Calculated properties

Be₄NpN₄ [I4/m] by r²SCAN -> heat of formation -1.2 eV per atom
Ca3Al2P4 [C2/c] by HSE -> calculated E_gap 1.9 eV
KLi₂AlF₆ [C2/m] by GGA-PBE -> volume per atom 14 Å^3/atom
TlAuF6 [R-3m] by r²SCAN -> ρ_calc 6.70 g/cm^3, ΔE vs. competing phases 199 meV per atom, cohesive energy 2.75 eV per atom
LaRh₂Ga₂ [P4/nmm] by r²SCAN -> ρ_calc 8.54 g/cm^3, ΔE vs. competing phases 12 meV per atom, cohesive energy 4.99 eV per atom, total density of states (TDOS) at EF 0.46 per eV per atom
tau-V₂Co₂₁B₆ by r²SCAN (remark: the crystal is unstable) -> energy released in the reaction with solid sulfur 2.14 eV per S atom
NiRhVO₅ [C2/c] by r2SCAN+U -> net magnetic moment μ 0.0 Bohr magnetons per atom
Li₇AsSe₂ [I4/mmm] by r2SCAN+rVV10 -> heat of formation -1.2 eV per atom